First-principles data

clean InN(0001)-2×2 with In adatoms, reaction GeH4(g) → GeH3* + H* (dissociative adsorption; GeH3 goes to the In rest atom and H to the In adatom) at an adatom and the nearest rest atom (bare In and bare In), 1.30 nm² cell; r2SCAN+rVV10 (remark: its electronic state is in doubt; the path was followed in a higher electronic state); new Ge-In bond length in the product 2.62 Å; new H-In bond length in the product 2.04 Å